t-phase Hf₀.₅Zr₀.₅O₂ (P42/nmc) with 12.5% Sc (cation-site basis) and 3.12% compensating O vacancies (O-site basis), clamped to the polar phase's (001) plane at -2% biaxial strain, in its own lowest orientation, one quasi-random Hf14Zr14Sc4O62 cell by r2SCAN+rVV10 -> density 7.884 g/cm³, effective polar phonon frequency 227 cm-1
diamond cubic Si [No. 227], (Sn_Si–Nᵢ) defect complex, charge 0, spin 1/2, about Cs symmetry, nucleus: Si with 4 Si at 2.29 to 2.36 Å, 2.29 Å from the atom with the most spin, mean of 2 alike by HSE06 hybrid DFT (remark: sensitive to the k-mesh) -> net spin on the atom (in its Voronoi cell) 0.029 electrons, net s spin on the atom (in its PAW sphere) 0.002 electrons, net p spin on the atom (in its PAW sphere) 0.001 electrons, net d spin on the atom (in its PAW sphere) 0.004 electrons
a-InGaZnO (In:Ga:Zn = 2:3:1), O atom (bonded to 2 In, 1 Ga and 1 Zn; 3.88 Å from the defect) at interstitial H (charge -1; as a hydroxyl; nearest metals Ga at 2.5 Å, Ga at 2.7 Å, In at 2.8 Å, In at 3.0 Å and Ga at 3.2 Å) by r2SCAN meta-GGA (remark: such values missed their lab check; a learned potential made the glass; it may ionize in a larger cell; metals trap two of the electrons, and in HSE06 such forms are almost never as stable as charge +1) -> quadrupole coupling C_Q of ¹⁷O -3.12 MHz, field-gradient asymmetry η 0.66
potassium–bromine neutral-atom pair in isolation, lowest electronic state found, spin-unrestricted by scalar-relativistic MP2 (remark: unlike r2SCAN's) -> net number of unpaired spins (1.1 Å apart) 0.00
clean monoclinic WO₃(001), ordered monolayer of the thiol C11H24OS (R-SH → RS* + H*, R = 11-hydroxyundecyl, H* on a surface anion) by rev-vdW-DF2 (remark: not checked against measurements; a small difference, which magnifies errors; at one density or more, protons moved, so the layer isn't quite the equation's product) -> reaction energy per added molecule (on going from 1.84 to 3.69 per nm², negative if favourable) -2.1 eV
Sc in place of one Al atom in the top plane of the Al/Sc-terminated Al3Sc(111) surface by rev-vdW-DF2 (remark: this method missed its lab check on pure metals) -> substitution energy (Sc taken from solid Sc, Al returned to solid Al) 0.32 eV, segregation energy (from the like site 4.9 Å deep, negative if this site is favored) -0.43 eV
amorphous InGaZnO4 (cooled at 3 K/ps), O atom (bonded to 1 In, 1 Ga and 2 Zn; 3.29 Å from the defect) at an O vacancy holding one H (charge -1; as H on metal; the missing O was bonded to 1 In, 1 Ga and 2 Zn; nearest metals Ga at 1.2 Å, Ga at 1.7 Å, Ga at 2.8 Å, Zn at 3.0 Å and In at 3.3 Å) by HSE06 on r2SCAN geometries (remark: such values missed their lab check; a learned potential made the glass; it may ionize in a larger cell; metals trap two of the electrons, and in HSE06 such forms are almost never as stable as charge +1; the sign means little, as η is near 1) -> quadrupole coupling C_Q of ¹⁷O -3.20 MHz
the gas-phase ligand exchange BBr3 + Si2H6 → BHBr2 + SiH3SiH2Br by PW6B95-D3(BJ)//ωB97X-D3(BJ) (remark: not checked against measurements) -> activation enthalpy at 298 K (from separated reactants, singlet path) 66.5 kJ/mol
α-cristobalite SiO₂(101) surface with 4.9 single silanols/nm², etch step (*O)SiF3 + H2S(g) → *OH + SiF3(SH)(g) (H2S breaking the last Si-O back bond; once the site has reacted with 2 HF), 1.63 nm² cell by transition-state theory on r2SCAN+rVV10 (remark: this method missed its lab check on barriers) -> log10 of the rate of crossing the barrier in s⁻¹ (from the gas at 1 Torr, per free site, 25 °C) -21.3, log10 of the rate of crossing the barrier in s⁻¹ (from the gas at 1 Torr, per free site, 250 °C) -11.6, log10 of the rate of crossing the barrier in s⁻¹ (from the gas at 1 Torr, per free site, 600 °C) -6.2, log10 of the rate constant of crossing the barrier in s⁻¹ (from the adsorbed state, 25 °C) -18.4, log10 of the rate constant of crossing the barrier in s⁻¹ (from the adsorbed state, 250 °C) -5.7, log10 of the rate constant of crossing the barrier in s⁻¹ (from the adsorbed state, 600 °C) 1.0
Cu [No. 225], in shear on (110) along [1-10], other stresses relaxed by r2SCAN meta-GGA -> strain normal to the plane (at 1.4% shear strain) 0.0 %, strain normal to the plane (at 3.5% shear strain) -0.2 %, strain normal to the plane (at 7% shear strain) -0.5 %, strain normal to the plane (at 10.5% shear strain) -1.1 %, strain normal to the plane (at 12.2% shear strain) -1.5 %, strain normal to the plane (at 14% shear strain) -1.9 %
phosphorus–lutetium neutral-atom pair in isolation, lowest electronic state found, head-on collision, by centre-of-mass energy by scalar-relativistic r2SCAN (remark: not checked against measurements) -> distance of closest approach (at 1000 eV) 0.565 Å, distance of closest approach (at 3000 eV) 0.3965 Å
polar o-phase HfO₂ (Pca2_1) doped with Sc on 6.25% of cation sites, with 1.56% of the O sites vacant for charge compensation and a further 3.12% vacant uncompensated, stress-free, one quasi-random Hf30Sc2O61 cell, single domain, axis 1 the long one and 3 along the polarization as counted from fluorite by GGA-PBEsol (remark: not checked against measurements) -> elastic constant C44 83 GPa, elastic constant C55 83 GPa, elastic constant C66 117 GPa